Calculated properties

Crystal; System; Method; Remark; Result
HfO2(-111) (monoclinic, hydroxylated, 2.3 terminal OH nm⁻² + 2.3 bridging OH nm⁻²); "Br atom (in Br3Hf; bonded to Hf, and to Hf of the surface; Br-Hf 2.75 Å, Br-surface Hf 2.88 Å) of the adsorbed product of the step O-H* + HfBr4 → O-HfBr3* + HBr, adsorption density 0.76 nm⁻²"; HSE06 ΔSCF on r²SCAN+rVV10 geometries; "not checked against measurements; the product may have lower forms"; Br 3d5/2 core-level shift with respect to Hf-bound Br in gaseous HfBr4 -2.45 eV
Ir(111) slab with a p(2×2) array of O adatoms in threefold fcc positions (¼ monolayer); Br atom (bonded to Br, and to Ir of the surface) of intact adsorbed Br2, adsorption density 0.98 nm⁻²; r²SCAN ΔSCF on r²SCAN+rVV10 geometries; "not checked against measurements; at best metastable, as a reacted form is lower"; "Br 3d5/2 core-level shift vs. Br-bonded Br in gaseous Br2 (adsorbate-free surface work function added to the binding energy) -2.99 eV; initial-state component of the Br 3d5/2 binding-energy shift with respect to Br bonded to one other Br in the free Br2 molecule (vacuum-referenced by adding the adsorbate-free surface's work function) 0.90 eV; final-state contribution ΔE_final to the Br 3d5/2 BE shift from Br bonded to a neighboring Br in gaseous Br2 (vacuum-referenced by adding the adsorbate-free surface's work function) -3.89 eV"